First-principles data

| crystal | symmetry | system | theory | theoretical bandgap [eV] |
|---|---|---|---|---|
| Ta₂W₃ | R3̄m | (101̄1) facet, thickness t = 15.0 Å | HSE06 | 0.00 |
| Co₃Al | Fm3̄m | (110) facet, thickness t = 7.9 Å | HSE06 | 0.00 |
| CaLaPt4In2 | P-6m2 | (11-20) surface, 4.6 Å film | HSE06 | 0.00 |
| BaIn₂Te₄ | I422 | (100) facet, thickness t = 8.5 Å | r2SCAN | 1.82 |
| Cs₂InBiI₆ | R3̄ | (101̄0) facet, thickness t = 10.2 Å | HSE06 | 1.63 |
| Hf3NbC2Si2 | P3m1 | - | TM | 0.00 |
| Pt3AuZn2 | P4/mmm | (110) surface, 8.0 Å film | HSE06 | 0.00 |
| Sc₃Ti₃FeBi₂ | P6̄2m | - | LDA | 0.00 |
| PdNiCu₂ | R3̄m | (101̄0) facet, thickness t = 6.7 Å | WC | 0.00 |
| SrIn2SnO6 | R-3 | (11-20) surface, 8.3 Å film | HSE06 | 3.30 |
| YbPb₃ | - | (111)-cut slab, ~8 Å thick, outermost Pb replaced by Pd | HSE06 | 0.00 |
| BaCuBiAs | P4/nmm | - | vdW-DF2 | 0.00 |